SnBiSbTe4, freestanding sheet, under an in-plane biaxial strain of +3% by DFT (PBE) -> electron affinity χ 4.78 eV
hexagonal WNBr (P-6m2) by DFT-LDA -> near-Fermi-level density of states (DOS, window half-width ≈ 0.2 eV) 0.693 states/eV per atom
tetragonal CuAgCl2 (P4/mmm) by MACE-MPA-0+D3(BJ) (machine-learned potential) (remark: without LO-TO splitting) -> highest phonon wavenumber at q = 0 (without LO–TO splitting) 237 cm⁻¹
orthorhombic NiAs (Cmc21) by DFT (PBEsol) (remark: doubtful: it includes the strain energy of another functional's geometry) -> relative energy vs. the P63/mmc polymorph -3.14 meV/atom
orthorhombic NbTaSi2 (Amm2) by DFT (PBE) -> formation energy from the elements -0.32 eV atom⁻¹
HfZrN2 (C2/m), +0.8% biaxial strain in the (010) plane by DFT (PBEsol) -> near-Fermi-level density of states (DOS, window half-width ≈ 0.2 eV) 0.314 states/eV per atom, E_strain 2.373 meV/atom, mean in-plane stress σ∥ (positive = tensile) 4.273 GPa
monoclinic NbVO5 (Cm), (001)-plane biaxial strain: +1.6% by PET-OMat-S (machine-learned potential) -> E_strain 6.725 meV/atom, mean in-plane stress σ∥ (positive = tensile) 4.833 GPa
hexagonal ZnSiN2 (P-6m2) by DFT-LDA (remark: without LO-TO splitting) -> highest phonon wavenumber at q = 0 (without LO–TO splitting) 743 cm⁻¹